r²SCAN-L gives Y4H11F [Cm] (remark: doubtful) an orientationally averaged effective hole mass (harmonic average) of 0.248 m₀.